Calculations on Al1 Cr2 Nb1 (P4₂/mmc) (wavelength: 633, thickness: 10) with PBEsol, for the best-conducting or the mean polarisation yield an energy ħω_pl of the lowest plasma resonance (highest-conductivity or mean polarisation) of 20.13 eV.